An O atom (bonded to H and O, and to Hf of the surface) of intact adsorbed H2O2 on hydroxylated monoclinic HfO2(001), with 7.6 bridging OH per nm² (coverage 0.95 per nm²) was studied in HSE06 ΔSCF on r2SCAN+rVV10 geometries (remark: its lab check passed, but had no case like this; less sure, as electrons probably drifted into a level that the hole pulls down), where its core-level O 1s binding energy (from the vacuum level of the adsorbate-free surface, calibrated to one measured line) equals 540.10 eV and its core-level O 1s binding-energy shift (relative to the substrate's own line) equals 4.79 eV. A surface O atom (bonded to 3 Al, and to C of the adsorbate; level with the adsorbate-free surface's top heavy atom) beside intact adsorbed C2H2 on clean (0001) face of Al2O3 in the alpha phase (at a coverage of 0.73/nm²) was studied in HSE06 ΔSCF on r2SCAN+rVV10 geometries, where its core-level O 1s binding energy (from the vacuum level of the adsorbate-free surface, calibrated to one measured line) equals 537.00 eV and its core-level O 1s binding-energy shift (relative to the substrate's own line) equals 1.76 eV. Within HSE06 ΔSCF on r2SCAN+rVV10 geometries, a surface O atom (bonded to Si, and to B of the adsorbate; 0.1 Å below the adsorbate-free surface's top heavy atom; one of 2 alike) beside the adsorbed product of the step O-H* + O-BCl2* → (O)2BCl* + HCl (earlier: BCl3 binds at O-H and loses Cl as HCl) on α-cristobalite SiO2(101) surface with 4.9 single silanol groups per nm² (at a coverage of 0.61/nm²) (remark: its lab check passed, but had no case like this; the product may have lower forms) is found to have a core-level O 1s binding energy (from the vacuum level of the adsorbate-free surface, calibrated to one measured line) of 538.41 eV and a core-level O 1s binding-energy shift (relative to the substrate's own line) of 0.46 eV.